First-principles data

1. Sc3Cu4Si2 [P-62m]: rev-vdW-DF2 DOS near E_F (about ±0.4 eV) 0.541 states/eV per atom
2. pentatitanium trisilicide (Ti5Si3) [#140], Ge replacing Si (10-fold site), 1 out of 12: DFT (r2SCAN) DOS near E_F (about ±0.4 eV) 0.995 states/eV per atom
3. Ti2IrGe2 [#12], Zn replacing Ge (4-fold site), 1 out of 12: DFT (r2SCAN) DOS near E_F (about ±0.4 eV) 0.586 states/eV per atom
4. Zr3Au3Cu2 [#189], Hf replacing Zr, 1 out of 9: DFT (LDA) DOS near E_F (about ±0.4 eV) 0.909 states/eV per atom
5. TiCuAl4 [#139], Hf replacing Ti, 1 out of 4: rVV10 DOS near E_F (about ±0.4 eV) 0.793 states/eV per atom
6. NbNi2Te2Se [#2]: r2SCAN+rVV10 DOS near E_F (about ±0.4 eV) 0.556 states/eV per atom
7. YCo4Ni8 [#12], neutral missing Ni atom (14-fold site), 26-site supercell: DFT (r2SCAN) DOS near E_F (about ±0.4 eV) 0.956 states/eV per atom, electron spin polarization in an energy window around E_F -66.11 %, total spin magnetic moment of the cell 23.61 μB, highest spin moment of any atom 1.942 μB
8. Ca2MgCu4 [#140]: DFT (PBEsol) DOS near E_F (about ±0.4 eV) 0.455 states/eV per atom
9. Ca2ScPt7P3 [I-4m2], neutral Pt vacancy (site 1 of 4), 26-atom cell: hybrid DFT (HSE06) DOS near E_F (about ±0.4 eV) 0.267 states/eV per atom
10. Ta3W [R-3m], neutral H interstitial, 32-atom cell: hybrid DFT (HSE06) DOS near E_F (about ±0.4 eV) 0.838 states/eV per atom
11. SrPt2B [P3212], Al substituting for B, 1 in 9: mBEEF DOS near E_F (about ±0.4 eV) 0.348 states/eV per atom
12. Zr2Ti2Se5Te3 [P1]: r2SCAN+D3(BJ) DOS near E_F (about ±0.4 eV) 0.337 states/eV per atom
13. CoCuAl2 [#67]: DFT (LDA) DOS near E_F (about ±0.4 eV) 0.154 states/eV per atom
14. Pd4Si [#43]: DFT (PBEsol) DOS near E_F (about ±0.4 eV) 0.483 states/eV per atom
15. Pd9Ni2Te [P4/mmm], neutral Te-on-Pd antisite (site 4 of 4), 24-atom cell: DFT (LDA) DOS near E_F (about ±0.4 eV) 1.297 states/eV per atom, electron spin polarization in an energy window around E_F -17.14 %, highest spin moment of any atom 0.540 μB
16. Zr4N [#221], neutral missing Zr atom (12-fold site), 40-site supercell: hybrid DFT (HSE06) DOS near E_F (about ±0.4 eV) 0.669 states/eV per atom
17. ZrTiPd2Si4 [#6]: r2SCAN+rVV10 DOS near E_F (about ±0.4 eV) 0.415 states/eV per atom
18. La5Pb3S [#193], neutral S self-interstitial, 36-site supercell: r2SCAN+rVV10+SOC DOS near E_F (about ±0.4 eV) 0.605 states/eV per atom
19. Hf3ZrCN2 [R3m], Cl substituting for N (next to 6 Hf), 1 in 8: optB88-vdW DOS near E_F (about ±0.4 eV) 0.418 states/eV per atom
20. ordered Hf0.75Zr0.25C [#123], Ta replacing Hf (site 1 of 2), 1 out of 12: hybrid DFT (HSE06) DOS near E_F (about ±0.4 eV) 0.109 states/eV per atom
21. HfCuSn [#157], Zn replacing Cu, 1 out of 9: SOGGA DOS near E_F (about ±0.4 eV) 0.478 states/eV per atom
22. Mg2LaPt2 [#139], Co replacing Pt, 1 out of 10: hybrid DFT (HSE06) DOS near E_F (about ±0.4 eV) 0.400 states/eV per atom
23. Y2Co2Ga [P4/mbm], neutral Ga vacancy, 30-atom cell: hybrid DFT (HSE06) DOS near E_F (about ±0.4 eV) 0.489 states/eV per atom, electron spin polarization in an energy window around E_F -11.40 %, total spin magnetic moment of the cell 13.84 μB, highest spin moment of any atom 1.808 μB
24. TiNbCo5Al [#123]: r2SCAN+rVV10 DOS near E_F (about ±0.4 eV) 0.430 states/eV per atom, electron spin polarization in an energy window around E_F -11.76 %, highest spin moment of any atom 1.234 μB